First-principles data

Within r2SCAN+rVV10, the reaction O-H* + Hf(NMe2)4 → O-Hf(NMe2)3* + HNMe2 (first ligand exchange) on monoclinic HfO2(-111) hydroxylated to 2.3 terminal OH/nm² and 2.3 bridging OH/nm², with 2.3 H2O/nm² (1.31 nm² supercell) (remark: not checked against measurements; includes a rearrangement of the surface) is found to have an adsorption energy E_ads of the reactant (negative = exothermic) of -1.88 eV.